Computed values

Mg2InSn3 [Cmmm, orthorhombic] | DFT (r2SCAN) | n(In 5s) per atom summed over filled states: 1.4 | mean energy of the filled indium 5s states measured from the Fermi level: -4.92 eV | n(In 5p) per atom summed over filled states: 2.0 | mean energy of the filled indium 5p states measured from the Fermi level: -4.08 eV | n(Sn 5s) per atom summed over filled states: 1.7 | mean energy of the filled tin 5s states measured from the Fermi level: -6.93 eV
AcFePoO6 [P-31c] | r2SCAN+U | net spin moment: 0.00 μB/atom